First-principles data

When W2CrSe4Te2 (space group #156) is calculated with r²SCAN+rVV10, the electron effective mass is 1.69 m_e.
We ran r²SCAN+D3(BJ) on Ga3Se2S (space group P3m1) and found that its electron effective mass is 0.21 m_e.
We ran r2SCAN on CsCl-type barium sulfide (P = 6 GPa) and found that its electron effective mass is 0.35 m_e.
When thiourea (space group #14) is calculated with rVV10, the electron effective mass is 0.73 m_e.
We ran MGGAC on Al2SSe2 (space group #109) ([110] axis strained by -3.6%, remaining dimensions unchanged) and found that its electron effective mass is 0.42 m_e.
When Pb4MnSe2Te3 (space group #107) is calculated with PBEsol (remark: not the ground state; doubtful: the gap is so narrow that the bands may be inverted), the electron effective mass is 0.22 m_e.
We ran rev-vdW-DF2 on SnPSe (space group #52) (-3% biaxial strain in (001), no Poisson relaxation) and found that its electron effective mass is 0.43 m_e.
When CaFeCl5 (space group #15) is calculated with HSE06 (remark: not the ground state; doubtful), the electron effective mass is 1.00 m_e.